First-principles data

compound; case; method; remark; result
Si-I; molybdenum at a substitutional site; DD-RSH-CAM; -; "nearest-neighbor Mo-Si distance (charge state 0) 2.42 Å; off-center displacement of Mo (charge state 0) 0.17 Å"
polar Pca2₁ orthorhombic ZrO₂; (001) thin film, -2% biaxial misfit strain, collective polarization reversal with O²⁻ moving across the cation layers, via space group Pbcm; HSE06 on r²SCAN+rVV10 geometries; -; calculated band gap E_g (at the transition state) 5.4 eV
Sb on Sn's site in free-standing monolayer SnO; -; rev-vdW-DF2; "one charge is never the lowest in HSE06 (negative U); such values missed their lab check"; "trap level E_t − E_v (+/0) 2.04 eV; trap depth E_c − E_t (+/0) 1.01 eV; (+1/0) charge transition level relative to the vacuum level -3.54 eV; trap level E_t − E_v (0/-) 2.10 eV; trap depth E_c − E_t (0/-) 0.94 eV; (0/-1) charge transition level relative to the vacuum level -3.48 eV"
amorphous indium gallium zinc oxide with an atomic ratio of In:Ga:Zn = 2:1:1; "O atom (bonded to 2 In and 2 Zn; 3.31 Å from the defect) at interstitial H (charge +1; as a hydroxyl; nearest metals Zn at 2.6 Å, In at 2.6 Å, In at 2.6 Å, Zn at 3.0 Å and Ga at 3.0 Å)"; r2SCAN meta-GGA; "not checked against measurements; a learned potential made the glass; without the cell's charged background, about 0.2 eV higher per unit of positive charge; with the core hole its sign may differ"; "ΔE_B(O 1s, initial state) with respect to the pristine-film O average 0.17 eV; initial-state O 1s core-level shift (CLS) from the same atom's binding energy in the pristine structure 0.05 eV"
amorphous InGaZnO4 of low density (5.24 g/cm³); "In atom (bonded to 5 O; 3.08 Å from the defect) at interstitial H (charge -1; as H on metal; nearest metals Zn at 1.8 Å, In at 1.9 Å, In at 2.8 Å, Ga at 2.8 Å and In at 3.1 Å)"; r2SCAN meta-GGA; "not checked against measurements; a learned potential made the glass; usually not the lowest form at this charge; without the cell's charged background, about 0.2 eV higher per unit of positive charge; with the core hole its sign may differ"; "ΔE_B(In 1s, initial state) with respect to the pristine-film In average -0.22 eV; initial-state In 1s core-level shift (CLS) from the same atom's binding energy in the pristine structure -0.04 eV"
bare Ru(0001) surface; "reaction Ti(NMe2)4 → Ti(NMe2)3* + NMe2* (Ti(NMe2)4 = tetrakis(dimethylamido)titanium) at a full inhibitor layer of butanethiol (bound by BuSH → C4H9S* + ½ H2; 5.7 per nm²), A = 1.57 nm² per cell"; rev-vdW-DF2//r²SCAN+rVV10; "not checked against measurements; a surface atom is drawn up, over an unknown barrier; the top may be a constrained point on the way into the layer"; "transition-state energy referenced to the reactants at infinite separation 7.07 eV; change in transition-state energy on inhibition, inhibited minus uninhibited, most favourable site on each surface 9.37 eV"
gas-phase dissociation SnMeCl2 → SnCl2 + CH3; -; CCSD(T)//ωB97X-D3(BJ); not checked against measurements; bond dissociation energy (BDE) at 0 K 0.92 eV
elementary step H₂O* + * → OH* + H* on Cu(111); -; non-spin-polarized r²SCAN+rVV10//rev-vdW-DF2; "the same calculation in rev-vdW-DF2 missed its lab check; these minima needn't be the lowest"; "intrinsic forward barrier from the minimum immediately before the transition state 1.175 eV; reverse E_a from the product-side minimum next to the TS 1.312 eV"
the Σ79 (11 1 6)[11-2] symmetric tilt grain boundary in bcc Mo; -; r²SCAN + Landauer transport; this method missed its lab check; "resistance–area product (RA) 0.848 fΩ m²; mean reflection coefficient for electrons 50.5 %; ballistic Landauer conductance per unit area 0.5956 ×10¹⁵ S/m²"
amorphous phase of HfO₂; one Kr atom, most stable site in a single supercell, center 2.45 Å from the nearest unperturbed host atom, shortest guest–host distance d(Kr–O) = 2.68 Å, static; r²SCAN+rVV10; a learned potential made the glass; "highest harmonic frequency of the guest (host atoms fixed) 180 cm^-1; 2nd highest guest harmonic frequency in the frozen-host approximation 130 cm^-1; 3rd highest harmonic vibrational wavenumber of the guest in the rigid glass 90 cm^-1"
OH-terminated α-cristobalite SiO₂(101), 4.9 single SiOH/nm²; "reaction B-O-H* + HfCl4 → B-O-HfCl3* + HCl (next cycle's ligand exchange; following O-H* + BCl3 → O-BCl2* + HCl and then O-BCl2* + H2O → O-BCl(OH)* + HCl and then O-BCl(OH)* + H2O → O-B(OH)2* + HCl; the grafted B is bonded to one O of the surface), A = 1.63 nm² per surface cell"; RPBE//r²SCAN+rVV10; not checked against measurements; "adsorption energy before reaction, E(adsorbed) − E(separated) 0.14 eV; reaction energy ΔE, separated reactants → separated products 0.41 eV; energy change from the separated reactants to the separated products, at the energetically preferred site found 0.34 eV; E(adsorbed products) − E(separated reactants), before desorption 0.52 eV; desorption energy of the gaseous product -0.10 eV"
β-Si₃N₄; boron-boron pair (B_Si–B_Si), ground-state configuration in each charge state; r2SCAN meta-GGA; "the pair may not be bound; not checked against measurements"; "defect relaxation volume in charge state -2 at E_F = E_VBM -13.2 Å^3; relaxation volume (charge state -2, electron reservoir at the CBM) -17.9 Å^3; dE_f/dε_∥ ((001) biaxial strain, tension positive, charge state -2, E_F = E_VBM) 339 meV/%; dE_f/dε for uniaxial stress ∥ [100] (ε > 0 in tension, q = -2, E_F = E_VBM, min. over orientations) 91 meV/%; formation energy change per unit tensile strain under [100] uniaxial stress, highest value over orientations, q = -2, E_F at the valence band maximum 107 meV/%"